Simulation summary

rhombohedral LuBiO$_{3}$ in R3c; DFT (PBEsol); elastic constant C44: 37.31 GPa; Poisson's ratio (Hill average): 0.340; longitudinal speed of sound in a polycrystal: 3.779 km/s; transverse speed of sound in a polycrystal: 1.859 km/s; elastic Debye temperature: 252.8 K
rhombohedral TlRhS$_{2}$ in R3m; DFT (PBEsol); elastic constant C44: 18.82 GPa; Poisson's ratio (Hill average): 0.342; longitudinal speed of sound in a polycrystal: 3.635 km/s; transverse speed of sound in a polycrystal: 1.781 km/s; elastic Debye temperature: 220.6 K
rhombohedral ordered Hg$_{0.25}$Cd$_{0.75}$S in R3m; Stillinger-Weber (force field); elastic constant C44: 33.52 GPa; Poisson's ratio (Hill average): 0.256; longitudinal speed of sound in a polycrystal: 4.487 km/s; transverse speed of sound in a polycrystal: 2.570 km/s; elastic Debye temperature: 291.1 K
hexagonal Ir$_{10}$CuPd in P-6m2; MACE-MPA-0 (machine-learned potential); elastic constant C44: 79.98 GPa; Poisson's ratio (Hill average): 0.334; longitudinal speed of sound in a polycrystal: 4.951 km/s; transverse speed of sound in a polycrystal: 2.473 km/s; elastic Debye temperature: 340.0 K
HgS in R3m, on the lattice of CdS; DFT (PBEsol); elastic constant C44: 12.00 GPa; Poisson's ratio (Hill average): 0.403; longitudinal speed of sound in a polycrystal: 3.337 km/s; transverse speed of sound in a polycrystal: 1.345 km/s; elastic Debye temperature: 155.8 K [experimental value: unstrained HgS (cinnabar, P3121): longitudinal speed of sound 2.4 km/s, transverse speed of sound 1.27 km/s; unstrained HgS (phase not stated): Debye temperature 152 K (calorimetric, extrapolated to 0 K)]
tetragonal Sc$_{2}$MnAgC in P4/mmm; PET-OMat-S (machine-learned potential) (remark: not the ground state); elastic constant C44: 51.75 GPa; Poisson's ratio (Hill average): 0.224; longitudinal speed of sound in a polycrystal: 5.742 km/s; transverse speed of sound in a polycrystal: 3.425 km/s; elastic Debye temperature: 449.5 K
tetragonal Pd$_{9}$Ni$_{2}$S in P4/mmm; MACE-MPA-0 (machine-learned potential); elastic constant C44: 50.14 GPa; Poisson's ratio (Hill average): 0.373; longitudinal speed of sound in a polycrystal: 4.347 km/s; transverse speed of sound in a polycrystal: 1.959 km/s; elastic Debye temperature: 269.1 K
Co5NiCu in I4mm; EAM (force field); elastic constant C44: 100.9 GPa; Poisson's ratio (Hill average): 0.329; longitudinal speed of sound in a polycrystal: 5.370 km/s; transverse speed of sound in a polycrystal: 2.712 km/s; elastic Debye temperature: 404.6 K
tetragonal Li$_{2}$MnCl$_{4}$ in I-42m; DFT (PBEsol); elastic constant C44: 8.53 GPa; largest spin moment on one atom: 4.332 μB; magnetocrystalline anisotropy (positive for an easy axis): -0.003 meV/atom; magnetocrystalline anisotropy per volume (positive for an easy axis): -0.018 MJ/m³; orbital moment of the most magnetic element: 0.003 μB; Poisson's ratio (Hill average): 0.319
cubic FeN (iron mononitride) in F-43m, on the lattice of ZnN; DFT (PBEsol); elastic constant C44: 68.78 GPa; largest spin moment on one atom: 0.000 μB; Poisson's ratio (Hill average): 0.196; longitudinal speed of sound in a polycrystal: 5.891 km/s; transverse speed of sound in a polycrystal: 3.623 km/s; elastic Debye temperature: 526.8 K
tetragonal ScPt$_{2}$Zn in P4/mmm; MACE-MPA-0 (machine-learned potential); elastic constant C44: 60.27 GPa; Poisson's ratio (Hill average): 0.376
Ti5Ni4Pt in P4/mmm; PET-OMat-S (machine-learned potential); elastic constant C44: 55.47 GPa; Poisson's ratio (Hill average): 0.420